First-principles data

At the r2SCANh level, BaTe3 (P-421m) shows a volume of 36 Å³ per atom.

At the Boltzmann equation in r2SCAN level, rhombohedral Bi$_{6}$IrO$_{12}$ (No. 148) (temperature: 300) (remark: without scattering by spins) shows a mean lattice thermal conductivity in r2SCAN at 300 K of 1.93 W/(m K), a lattice thermal conductivity in its worst direction at 300 K by the Boltzmann equation in r2SCAN of 1.71 W/(m K) and a ratio of the best direction's lattice thermal conductivity to the worst's at 300 K by the Boltzmann equation in r2SCAN of 1.39.

According to r2SCAN, cubic gadolinium tungstate (No. 230) (remark: without LO-TO splitting) has a highest zone-center phonon frequency of 992 cm⁻¹.

According to r2SCAN, Ti4PdB6 (P-6m2) has a volume of 10 Å³ per atom.

According to HSE06, tetragonal beryllium diphosphide (No. 88) has a calculated least direct gap of 1.84 eV, a density of 2.51 g/cm³ and an energy above competing phases of -224 meV/atom. In experiments on BeP2 (phase not stated), the density is 2.49 g/cm³.

At the optB86b-vdW level, trigonal CsSi$_{2}$ (No. 164) shows a density of 3.69 g/cm³, an energy above competing phases of 78 meV/atom and a states at Fermi level of 0.34 per eV per atom.

At the r2SCANh level, monoclinic ZnGa$_{2}$SnN$_{4}$ (No. 7) shows a calculated band gap of 2.0 eV.

According to r2SCAN, tetragonal Pd$_{3}$Pt$_{2}$GaI$_{2}$ (No. 119) has a shear modulus of 20 GPa and a Young's modulus of 49 GPa.

At the r2SCAN's bands fitted to HSE06's (with spin-orbit coupling) level, monoclinic Sr$_{3}$LaBi$_{3}$ (No. 5) shows a band gap of the bands used, in HSE06 with spin-orbit coupling of 0.34 eV.

According to r2SCAN, Mg12Ti3CO13N (P3m1) has a formation energy of -2.8 eV per atom.

At the r2SCAN level, trigonal HfZr$_{3}$Tl$_{2}$C$_{2}$ (No. 156) shows a phonon-limited resistivity at 300 K along the best direction of 10.07 μΩ cm, a ratio of the highest to the lowest resistivity by direction of 7.08, a phonon-limited resistivity at 77 K by Ziman's formula in r2SCAN of 2.02 μΩ cm, a rise of the phonon-limited resistivity with temperature at 300 K in r2SCAN of 0.391 % per K, a Drude lifetime of the electrons at 300 K in r2SCAN of 22.7 fs and a plasma energy in r2SCAN of 3.91 eV.

At the r2SCAN level, tetragonal MnFeCo$_{4}$AlSi (No. 123) shows a density of 7.52 g/cm³, an energy above competing phases of 10 meV/atom, a cohesive energy of 4.80 eV/atom and a states at Fermi level of 0.24 per eV per atom.

At the r2SCAN level, triclinic Fr$_{2}$Si$_{4}$O$_{9}$ (No. 2) shows a net magnetic moment of 0.0 μB per atom.

At the r2SCAN+rVV10 level, tetragonal Ba$_{4}$BiGaSb$_{2}$O$_{12}$ (No. 83) shows a density of 7.30 g/cm³, an energy above competing phases of 27 meV/atom and a cohesive energy of 5.07 eV/atom.

At the r2SCAN level, Ta6GaAl3 (Amm2) shows a formation energy of -0.3 eV per atom.

At the r2SCAN+rVV10 level, monoclinic tantalum oxide dichloride (No. 12) shows a shear modulus of 35 GPa and a Young's modulus of 84 GPa.

According to the bands' velocities (r2SCAN, with PBEsol's spin-orbit correction), orthorhombic Hf₃TlN (No. 63) (spin-orbit: if heavy) has a plasma energy in r2SCAN, with any correction for spin-orbit coupling of 3.60 eV.

At the r2SCAN+U level, monoclinic KAlV$_{3}$O$_{8}$ (No. 8) shows a bulk modulus of 160 GPa.

According to r2SCAN+rVV10, the (110) surface of monoclinic LaInBiSb (No. 11) has a work function of 3.8 eV.

According to r2SCAN, cubic MnFe$_{2}$Rh (No. 216) has a largest atomic moment of 3.66 μB, a magnetisation of 2.28 T, a size of the spin polarisation at Fermi level of 66 % and a lead of parallel spins over the best other order of 32 meV per magnetic atom.

At the HSE06 level, triclinic CsInReO$_{4}$Br$_{3}$ (No. 1) shows a calculated band gap of 4.5 eV.

According to PBEsol, the (101) surface of tetragonal LiRhCuSb (No. 129) (remark: perhaps lowered by a distortion) has a surface energy of 0.9 J/m².

At the r2SCAN+rVV10 level, rhombohedral Mg$_{3}$Sb$_{4}$Si(BF$_{4}$)$_{4}$F$_{18}$ (No. 146) shows a formation energy of -3.1 eV per atom.

At the r2SCAN+rVV10 level, rhombohedral Rb$_{2}$KAg$_{3}$P$_{2}$ (No. 166) shows a calculated band gap of 1.6 eV.